{"formula": "LiSbO3", "sg": "R3c", "case": "(11-23) surface", "xc": "r²SCAN+rVV10", "remark": "may be polar", "γ_surf [J/m2]": 1.91}
{"formula": "Ca5Ga2N4", "sg": "Cmce", "xc": "PBEsol", "enthalpy of formation [eV atom⁻¹]": -0.86}